DFT results

## orthorhombic TlKSeS (No. 46)
r2SCAN results
longest distance from Tl to its first shell of neighbours: 2.687 Å

## orthorhombic TlRb<sub>2</sub>I<sub>3</sub> (No. 71), +0.75% (001) biaxial strain
HSE06 results
longest distance from Tl to its first shell of neighbours: 3.691 Å
strain normal to the (001) plane: -0.638 %

## monoclinic Tl<sub>2</sub>HSBr (No. 11), uniaxial strain ε = +1% along [100]
r2SCAN results
longest distance from Tl to its first shell of neighbours: 3.706 Å

## monoclinic Pb<sub>2</sub>Tl<sub>2</sub>S<sub>3</sub> (No. 12), -1% (001) biaxial strain
r2SCAN+rVV10 results
longest distance from Tl to its first shell of neighbours: 3.264 Å
strain normal to the (001) plane: 0.897 %